Computed values

## quartz (SiO₂) (P3₂21), complex of an O vacancy and an Al atom occupying a Si lattice site (V_O–Al_Si), charge 0, spin 1/2, about C1 symmetry, nucleus: O with 1 Si at 1.60 Å and 1 Al at 1.68 Å, 3.35 Å from the atom with the most spin
r²SCAN on HSE06 geometries results
remark: this charge is never the stable one; in a test radical the isotropic part was over 25% off the all-electron value
¹⁷O A_iso: -25.2 MHz
¹⁷O dipolar hyperfine coupling T (A∥ = a_iso + 2T): -5.36 MHz

## α-Al₂O₃, complex of a H interstitial and an O vacancy (Hᵢ–V_O), charge 0, spin 1/2, about C1 symmetry, nucleus: O with 4 Al at 1.85 to 1.96 Å, 1.87 Å from the atom with the most spin
PBEsol on HSE06 geometries results
remark: this charge is never the stable one
¹⁷O A_iso: -46.7 MHz
¹⁷O dipolar hyperfine coupling T (A∥ = a_iso + 2T): -3.51 MHz
oxygen-17 quadrupole coupling constant (QCC): 2.20 MHz
site spin magnetisation (Voronoi-cell integration): 0.030 electrons

## baddeleyite-type HfO₂, Mo atom occupying a Hf lattice site (Mo_Hf), charge +1, spin 1/2, about C1 symmetry, nucleus: O with 1 Mo at 2.05 Å and 3 Hf at 2.18 to 2.29 Å, 2.05 Å from the atom with the most spin
PBEsol on HSE06 geometries results
¹⁷O A_iso: 1.06 MHz
¹⁷O dipolar hyperfine coupling T (A∥ = a_iso + 2T): -3.50 MHz
oxygen-17 quadrupole coupling constant (QCC): -2.44 MHz
site spin magnetisation (Voronoi-cell integration): 0.022 electrons